Simulation summary

- a-InGaZnO₄ (cooling rate 3 K/ps), O atom (neighbours In at 2.05 Å (which has 5 O), In at 2.06 Å (4 O), In at 2.17 Å (5 O); 3.0 Å from the defect) at an O vacancy (charge +2; the missing O was bonded to 2 In, 1 Ga and 1 Zn; nearest metals In at 2.4 Å, In at 2.5 Å, Zn at 2.5 Å, Ga at 2.9 Å and Ga at 3.4 Å): r2SCAN (remark: not checked against measurements; a learned potential made the glass; without the cell's charged background, about 0.2 eV higher per unit of positive charge; with the core hole its sign may differ) O 1s XPS binding energy shift (initial-state approximation) referenced to the mean of all O sites in the defect-free film 0.27 eV, initial-state chemical shift of the O 1s XPS binding energy from the same atom's defect-free value 0.68 eV